Q: What does PBEsol on r²SCAN+rVV10 geometries give for a proton sitting on O at a 180° domain wall on (110) of tetragonal PbTiO3 (a and b fixed to the SrTiO3 lattice, q = +1, defect site (0.5, 0.5, 0) in the paraelectric reference cell, 91 Å² of wall per defect) (remark: not checked against measurements; uncorrected for its images' field, which can attract the wall)?
A: The migration barrier for the domain-wall step through the defect, easier direction is 0.045 eV, the energy barrier for the DW to step through the point defect, hard direction of motion is 0.047 eV, the overall migration barrier of the domain wall past the defect in the easier direction is 0.488 eV and the overall activation energy for the domain wall to cross the defect, harder direction is 0.488 eV.

Task: estimate the LDA on r²SCAN+rVV10 geometries result for Zr in place of Hf at the 180° domain wall on (010) in polar orthorhombic (Pca21) HfO2 (with the tetragonal pattern kept and the polar layers in register, at -1% biaxial strain across the polar axis, charge 0, defect at (0, 0, 0) of the non-polar parent's cell, one defect per 53 Å² of wall, wall moving with oxygen staying in its cation tetrahedron) (remark: not checked against measurements; may be far too low, as this method favours a form midway through the step).
Answer: migration barrier for the domain-wall step through the defect, easier direction 0.092 eV, energy barrier for the DW to step through the point defect, hard direction of motion 0.132 eV and domain-wall propagation barrier in the absence of the defect, at equal wall area 0.128 eV

Task: estimate the r²SCAN on r²SCAN+rVV10 geometries result for an O vacancy at the 180° domain wall on (010) in polar orthorhombic (Pca2₁) ZrO2 (4-coordinate O site, defect at (0.25, 0.25, 0.25) of the nonpolar prototype cell, charge state 0, one per 54 Å² of a wall that preserves the tetragonal pattern and polar-layer registry and moves with each O staying in its cation tetrahedron) (remark: not checked against measurements).
Answer: migration barrier for the domain-wall step through the defect, easier direction 0.137 eV, energy barrier for the DW to step through the point defect, hard direction of motion 0.137 eV, overall migration barrier of the domain wall past the defect in the easier direction 0.168 eV, overall activation energy for the domain wall to cross the defect, harder direction 0.170 eV and domain-wall propagation barrier in the absence of the defect, at equal wall area 0.056 eV

Task: estimate the r²SCAN+rVV10 result for B in place of Zn at the 180° domain wall on (21-30) in wurtzite ZnO (an IDB* with a kink every 2½ cells, whose step moves those kinks, charge +1, one defect per 89 Å² of wall) (remark: not checked against measurements; uncorrected for its images' field, which can attract the wall).
Answer: migration barrier for the domain-wall step through the defect, easier direction 0.440 eV, energy barrier for the DW to step through the point defect, hard direction of motion 0.450 eV, overall migration barrier of the domain wall past the defect in the easier direction 0.685 eV and overall activation energy for the domain wall to cross the defect, harder direction 0.685 eV

Task: estimate the PBEsol on r²SCAN+rVV10 geometries result for Ce dopant on the Zr site at the 180° (010) domain wall in orthorhombic Pca2_1 ZrO2 (Pbca-type wall (tetragonal X_2⁻ mode changes sign, polar layers in register), net charge 0, defect at fractional position (0, 0, 0) of the nonpolar parent, wall area 54 Å² per defect, wall migration by the shift-across path (O crosses the cation plane)) (remark: not checked against measurements).
Answer: migration barrier for the domain-wall step through the defect, easier direction 0.714 eV, energy barrier for the DW to step through the point defect, hard direction of motion 0.755 eV, overall migration barrier of the domain wall past the defect in the easier direction 0.741 eV, overall activation energy for the domain wall to cross the defect, harder direction 0.755 eV and domain-wall propagation barrier in the absence of the defect, at equal wall area 0.650 eV

Task: estimate the PBEsol on r²SCAN+rVV10 geometries result for N in place of O at the 180° domain wall on (010) in polar orthorhombic (Pca21) ZrO2 (with the tetragonal pattern kept and the polar layers in register, charge -1, defect at (0.25, 0.25, 0.25) of the non-polar parent's cell, 4-fold O site, one defect per 54 Å² of wall, wall moving with oxygen staying in its cation tetrahedron) (remark: not checked against measurements; uncorrected for its images' field, which can attract the wall).
Answer: migration barrier for the domain-wall step through the defect, easier direction 0.284 eV, energy barrier for the DW to step through the point defect, hard direction of motion 0.284 eV, overall migration barrier of the domain wall past the defect in the easier direction 0.324 eV and overall activation energy for the domain wall to cross the defect, harder direction 0.326 eV

Task: estimate the LDA on r²SCAN+rVV10 geometries result for N in place of O at the 180° domain wall on (010) in polar orthorhombic (Pca21) HfO2 (with the tetragonal pattern kept and the polar layers in register, charge -1, defect at (0.25, 0.25, 0.25) of the non-polar parent's cell, 4-fold O site, one defect per 53 Å² of wall, wall moving with oxygen staying in its cation tetrahedron) (remark: not checked against measurements; uncorrected for its images' field, which can attract the wall; may be far too low, as this method favours a form midway through the step).
Answer: migration barrier for the domain-wall step through the defect, easier direction 0.196 eV and energy barrier for the DW to step through the point defect, hard direction of motion 0.405 eV

Task: estimate the LDA on r²SCAN+rVV10 geometries result for La dopant on the Hf site at the 180° (010) domain wall in orthorhombic Pca2_1 HfO2 (with the tetragonal pattern reversed and the polar layers in register, which is locally Pbca, at +1% biaxial strain across the polar axis, charge -1, defect at (0, 0, 0) of the non-polar parent's cell, one defect per 53 Å² of wall, wall moving with oxygen crossing the cation plane) (remark: not checked against measurements; uncorrected for its images' field, which can attract the wall).
Answer: migration barrier for the domain-wall step through the defect, easier direction 0.796 eV, energy barrier for the DW to step through the point defect, hard direction of motion 0.881 eV, overall migration barrier of the domain wall past the defect in the easier direction 0.971 eV and overall activation energy for the domain wall to cross the defect, harder direction 1.047 eV